DFT results

Q: What does BLYP give for B2 HfCo (Pm-3m)?
A: The lattice constant a is 3.202 Å.
Experimentally, HfCo (Pm-3m) has a = 3.164 Å (CsCl type).

Q: What does SCAN give for GdFeO3-type barium zirconium sulfide?
A: The formation energy is -2.15 eV/atom.